First-principles data

compound & symmetry & system & functional & result \\
\hline
tetragonal TlS & #140 & - & DD-r2SCANH with spin-orbit coupling & offset of the lowest direct gap above the band gap computed with DD-r²SCANH 0.36 eV \\
Pb$_2$NiF$_6$ & #139 & - & r2SCAN+U & volume per atom 13.6 Å^3/atom \\
Zr$_2$NbGe$_2$ & #127 & (221) facet & r2SCAN & E$_{surf}$ 2.00 J/m^2 \\
Hf6N & Pmma & - & r2SCAN & volume per atom 19.6 Å^3/atom \\
Mg$_3$CrN$_4$ & #215 & - & r2SCAN+rVV10 & volume per atom 11.9 Å^3/atom \\
SrAlSiN$_3$ & #9 & - & r2SCAN & shear modulus μ 102 GPa; Young's modulus (Y) 255 GPa \\
IrIn & #63 & - & r2SCAN & calculated bandgap 0.00 eV \\
YZr$_3$N$_4$ & #186 & - & r2SCAN & volume per atom 12.7 Å^3/atom \\